Computed values

formula, system, method, remark, "ε_∞,aa", high-frequency relative permittivity ε_∞ in the b direction, optical dielectric constant along the c axis
rutile TiO2 with 2 In for Ti and 1 W for Ti in 8 formula units, "lowest arrangement found, stress-free, space group Imm2, the ideal rutile cell's axes a ≤ b", DFT-LDA, the same calculation in PBEsol on the r2SCAN+rVV10 structure missed its lab check, 5.95, 5.95, 6.71
rutile-structured TiO2 with 1 aluminum substituted for titanium and 1 interstitially incorporated hydrogen per 8 formula units, "lowest arrangement found, (101) film clamped to the lattice of MoO2, space group P1, the ideal rutile cell's axes", PBEsol on r2SCAN+rVV10 geometries, this method missed its lab check; for one orientation of the dopants, 5.74, 5.85, 7.21
TiO2 in the rutile structure with Mg on 1 of the Ti sites and F on 2 of the O sites in 8 formula units, "lowest arrangement found, stress-free, space group C2/m, the ideal rutile cell's axes a ≤ b", DFT (PBEsol), the same calculation in PBEsol on the r2SCAN+rVV10 structure missed its lab check, 5.88, 5.88, 7.10
SrZrO3 with the perovskite structure, "(001) film at +1% biaxial strain, space group Pnma, pseudocubic axes a ≤ b", DFT (PBEsol), the same calculation in PBEsol on the r2SCAN+rVV10 structure missed its lab check, 4.69, 4.69, 4.64
8-formula-unit perovskite SrHfO3 cell containing 1 Sc and 1 Ta in place of Hf atoms, "lowest arrangement found, stress-free, space group P-1, pseudocubic axes a ≤ b ≤ c", PBEsol on r2SCAN+rVV10 geometries, this method missed its lab check, 4.49, 4.52, 4.53
rutile-structured TiO2 with 1 gadolinium substituted for titanium and 1 interstitially incorporated hydrogen per 8 formula units, "lowest arrangement found, stress-free, space group P1, the ideal rutile cell's axes a ≤ b", DFT (PBEsol), the same calculation in PBEsol on the r2SCAN+rVV10 structure missed its lab check, 6.06, 6.07, 6.90
anatase TiO2 with 3 Te for Ti in 8 formula units, "one quasi-random cell, stress-free, space group P1, the ideal anatase cell's axes a ≤ b", DFT-LDA, the same calculation in PBEsol on the r2SCAN+rVV10 structure missed its lab check; the anatase cell is partly reconstructed, 6.41, 6.20, 6.47
rutile-structured TiO2 with Ti-site co-substitution of 1 Al and 1 Sb per 16-f.u. supercell, "lowest arrangement found, stress-free, space group Fmm2, the ideal rutile cell's axes a ≤ b", DFT-LDA, the same calculation in PBEsol on the r2SCAN+rVV10 structure missed its lab check, 6.80, 6.80, 8.12
Ba-substituted perovskite SrTiO3 (1 Ba on Sr sites per 4 formula units), "(110) film at +2% biaxial strain, space group Pm, pseudocubic axes a ≤ b", DFT (PBEsol), the same calculation in PBEsol on the r2SCAN+rVV10 structure missed its lab check; for one orientation of the dopants, 5.95, 5.95, 5.65
a (110) superlattice of rock-salt MgO and BeO, "1 and 1 cation planes in turn, stress-free, space group P21, pseudocubic axes a ≤ b", DFT (PBEsol), the same calculation in PBEsol on the r2SCAN+rVV10 structure missed its lab check; the rock-salt cell is probably only metastable, 3.08, 3.02, 3.11
Ruddlesden-Popper Ba2HfO4, "(001) film at +2% biaxial strain, space group I4/mmm, the ideal Ruddlesden-Popper cell's axes a ≤ b", r2SCAN+rVV10, "not checked against measurements; functionals give different space groups; from finite fields, so perhaps 2-3% low", 4.00, 4.00, 4.17
"SrTiO3 (perovskite, 4 f.u.) with In-for-Ti substitution (×1) and interstitial H (×1)", "lowest arrangement found, stress-free, space group P1, pseudocubic axes a ≤ b ≤ c", DFT-LDA, the same calculation in PBEsol on the r2SCAN+rVV10 structure missed its lab check, 5.49, 5.12, 5.13
TiO2 in the rutile structure, "(111) film at +3% biaxial strain, space group Cc, the ideal rutile cell's axes a ≤ b", DFT-LDA, the same calculation in PBEsol on the r2SCAN+rVV10 structure missed its lab check, 6.94, 6.94, 8.71
perovskite SrTiO3 with 1 Ge for Ti in 8 formula units, "stress-free, space group R-3, pseudocubic axes a ≤ b ≤ c", DFT-LDA, the same calculation in PBEsol on the r2SCAN+rVV10 structure missed its lab check; its symmetry isn't settled, 6.03, 6.03, 6.03
rutile-phase TiO2 containing 1 Pb in place of Ti and 1 vacant O site per 12 formula units, "lowest arrangement found, stress-free, space group Pm, the ideal rutile cell's axes a ≤ b", DFT (PBEsol), the same calculation in PBEsol on the r2SCAN+rVV10 structure missed its lab check; the rutile cell is partly reconstructed; the rutile cell can't hold a distortion that may lower it, 6.75, 6.75, 7.79
anatase TiO2 with 1 Si for Ti in 8 formula units, "(101) film at +2% biaxial strain, space group Cm, the ideal anatase cell's axes", PBEsol on r2SCAN+rVV10 geometries, this method missed its lab check, 6.51, 6.30, 6.06
rutile-phase TiO2 containing 1 Ca in place of Ti and 1 vacant O site per 12 formula units, "lowest arrangement found, stress-free, space group P1, the ideal rutile cell's axes a ≤ b", DFT (PBEsol), the same calculation in PBEsol on the r2SCAN+rVV10 structure missed its lab check; the rutile cell is partly reconstructed; the rutile cell can't hold a distortion that may lower it, 6.39, 6.36, 7.37
Sn-substituted perovskite SrTiO3 (3 Sn on Ti sites per 8 formula units), "one quasi-random cell, stress-free, space group P1, pseudocubic axes a ≤ b ≤ c", PBEsol on r2SCAN+rVV10 geometries, this method missed its lab check, 5.31, 5.32, 5.22
anatase TiO2 co-doped with 1 Y and 1 V on Ti sites per 8 formula units, "lowest arrangement found, stress-free, space group Cm, the ideal anatase cell's axes a ≤ b", DFT (PBEsol), the same calculation in PBEsol on the r2SCAN+rVV10 structure missed its lab check; functionals give different space groups, 6.56, 6.21, 5.47
anatase TiO2 co-doped with 1 Ga and 1 Ta on Ti sites per 8 formula units, "lowest arrangement found, stress-free, space group P-42m, the ideal anatase cell's axes a ≤ b", PBEsol on r2SCAN+rVV10 geometries, this method missed its lab check, 6.27, 6.27, 5.77
"MgO:Be (rock salt, 1 Be_Mg in 16 f.u.)", "(111) film clamped to the lattice of NbN, space group Cm, pseudocubic axes a ≤ b ≤ c", DFT-LDA, the same calculation in PBEsol on the r2SCAN+rVV10 structure missed its lab check, 3.22, 3.23, 3.23
Hf-substituted perovskite SrTiO3 (1 Hf on Ti sites per 4 formula units), "(001) film at +2% biaxial strain, space group P1, pseudocubic axes a ≤ b", DFT (PBEsol), the same calculation in PBEsol on the r2SCAN+rVV10 structure missed its lab check; for one orientation of the dopants, 5.29, 5.28, 5.49
"TiO2 (rutile phase, 8-f.u. supercell, 1 Ti replaced with Sn)", "(101) film clamped to the lattice of MoO2, space group P1, the ideal rutile cell's axes", DFT (PBEsol), the same calculation in PBEsol on the r2SCAN+rVV10 structure missed its lab check; for one orientation of the dopants, 6.00, 6.20, 7.75
8-formula-unit perovskite SrHfO3 cell containing 1 Ga and 1 Ta in place of Hf atoms, "lowest arrangement found, stress-free, space group P-1, pseudocubic axes a ≤ b ≤ c", DFT-LDA, the same calculation in PBEsol on the r2SCAN+rVV10 structure missed its lab check, 4.52, 4.53, 4.50